Simulation summary

- cubic CoHfRhSc in F-43m, cubic, (110) face, 11.2 Å slab: optB86b-vdW net spin moment 0.02 μB per atom
- chalcopyrite CuGaSe2 in I-42d, (110) surface, 4.0 Å film: GGA-PBEsol mean nearest-neighbour (NN) spacing 2.349 Å, z<sub>max</sub> − z<sub>min</sub> of the slab's atomic positions 2.812 Å, shortest interatomic distance 2.321 Å